Calculated properties

Li4(OH)3Cl [P21/m] by r²SCAN → Li-projected ⟨ωph⟩ 421 cm^-1, O-projected ⟨ωph⟩ 371 cm^-1, H-projected ⟨ωph⟩ 1625 cm^-1, Cl-projected ⟨ωph⟩ 136 cm^-1
La2YScS6 [P2_1/c, No. 14] by r²SCAN → La-projected ⟨ωph⟩ 98 cm^-1, Y-projected ⟨ωph⟩ 156 cm^-1, Sc-projected ⟨ωph⟩ 213 cm^-1, S-projected ⟨ωph⟩ 217 cm^-1